Computed values

monoclinic ordered Ta0.5Nb1.5O5 (Pm) | MACE-MPA-0 (machine-learned potential) | mixing energy relative to Ta2O5 and Nb2O5 in the Pbam structure 0.290 meV atom⁻¹